* thermal ALD of MoSi2 on Mo/Si-terminated tetragonal MoSi2(110) from MoH2Cp2, then SiHCl3, then H2, doses: 10 Pa for 2 s then 100 Pa for 10 s then 100 Pa for 10 s, with 5 s purges: a mean-field microkinetic model on r²SCAN+rVV10//rev-vdW-DF2 (worse than guessing on published processes) (remark: this model missed its lab check; the precursor already loosens a ligand as it lands; the model has no sink for the precursor's carbon, so any that stays limits growth; some by-products' volatility is assumed; no growth of MoSi2, with solid C favoured; that may be false, as this functional puts deposition too far uphill) net Mo GPC at 200 °C 0.00 atoms/nm², net Si GPC at 200 °C 0.00 atoms/nm², net Mo GPC at 300 °C 0.00 atoms/nm², net Si GPC at 300 °C 0.00 atoms/nm², net Mo GPC at 400 °C 0.0063 atoms/nm², net Si GPC at 400 °C 0.013 atoms/nm²
* thermal ALD of Mo on Mo(111) from MoOCl4, then Al(CH3)3, doses: 10 Pa for 2 s then 100 Pa for 10 s, with 5 s purges: a mean-field microkinetic model on RPBE//rev-vdW-DF2 (worse than guessing on published processes) (remark: this model missed its lab check; a real surface may go on oxidising; saturation is unsure, as dense layers rebuild the surface; no growth of Mo, with solid C favoured; that may be false, as this functional puts deposition too far uphill) net Mo GPC at 100 °C 0.00 atoms/nm²